Formula	Symmetry	Theory	Bulk modulus [GPa]
Ca1 Cs2 Mg1 Sb2	P-4m2	r²SCAN	19